First-principles data

HSE06 run on Ni2Ga2Al (P-3m1), biaxial ε_∥ = +1%, (0001) plane (remark: doubtful) finished: energy relative to the unstrained cell = 2.594 meV/atom
HSE06+D3(BJ) run on ZrTiTe4 (P2/m), -3% uniaxial strain along [001], other dimensions held finished: energy relative to the unstrained cell = 8.030 meV/atom, uniaxial stress, positive in tension = -3.372 GPa
PBEsol run on Cs2Ga2BrCl5 (P1), biaxial ε_∥ = -1%, (001) plane finished: energy relative to the unstrained cell = 0.381 meV/atom, mean in-plane stress, positive in tension = -0.177 GPa
GFN1-xTB (tight binding) run on MgBi2Te4 (R-3m), strained +2.4% in shear between [0001] and [1-100] finished: energy relative to the unstrained cell = 1.193 meV/atom, shear stress = 0.677 GPa
LDA run on CdHgZn2S4 (R3m), uniaxial strain ∥ [11-20]: -1.5% finished: energy relative to the unstrained cell = 0.999 meV/atom, uniaxial stress, positive in tension = -0.996 GPa
optB88-vdW run on CaSnS2 (P4/mmm), biaxial ε_∥ = +3%, (001) plane finished: energy relative to the unstrained cell = 17.88 meV/atom, mean in-plane stress, positive in tension = 3.671 GPa
PBEsol run on MgCd4Se5 (R3m), -1.2% biaxial strain in the (0001) plane finished: energy relative to the unstrained cell = 2.140 meV/atom, mean in-plane stress, positive in tension = -1.036 GPa
PBEsol run on ScAlN2 (I41/amd), +0.75% biaxial strain in the (001) plane finished: energy relative to the unstrained cell = 1.271 meV/atom, mean in-plane stress, positive in tension = 2.907 GPa
MACE-MPA-0 (machine-learned potential) run on D022 VAl3, uniaxial strain ∥ [100]: -0.8% finished: energy relative to the unstrained cell = 0.243 meV/atom, uniaxial stress, positive in tension = -0.688 GPa
HISS run on Sr2Au3Ge (R-3m), biaxial ε_∥ = +1.5%, (0001) plane (remark: doubtful) finished: energy relative to the unstrained cell = 2.648 meV/atom
PBEsol run on MgO2 (Pa-3), -3% uniaxial strain along [001] finished: energy relative to the unstrained cell = 6.183 meV/atom, uniaxial stress, positive in tension = -7.078 GPa
r2SCAN run on AgAlS2 (P3m1), biaxial ε_∥ = +1.5%, (0001) plane finished: energy relative to the unstrained cell = 4.052 meV/atom, mean in-plane stress, positive in tension = 2.300 GPa
PET-OMAD-S+D3(BJ) (machine-learned potential) run on AlBAs2 (P-4m2), biaxial ε_∥ = +1%, (001) plane finished: energy relative to the unstrained cell = 1.665 meV/atom, mean in-plane stress, positive in tension = 1.512 GPa
PET-MAD-S 1.6 (machine-learned potential) run on Zr2N2Te (P63/mmc), +2% biaxial strain in the (0001) plane finished: energy relative to the unstrained cell = 11.13 meV/atom, mean in-plane stress, positive in tension = 5.138 GPa
rigid-ion Morse (force field) run on tetragonal ZrO2, +2% biaxial strain in (100), no Poisson relaxation (remark: doubtful) finished: energy relative to the unstrained cell = 18.08 meV/atom, mean in-plane stress, positive in tension = 12.43 GPa
r2SCAN run on ZnS (P3m1), -1% biaxial strain in the (10-10) plane finished: energy relative to the unstrained cell = 1.729 meV/atom, mean in-plane stress, positive in tension = -1.433 GPa